{"formula": "P4mm PbTiO3(100) on Fd-3m Si(111), fit 3", "xc": "r2SCAN+rVV10", "shortest interatomic distance across the interface [Å]": 1.68}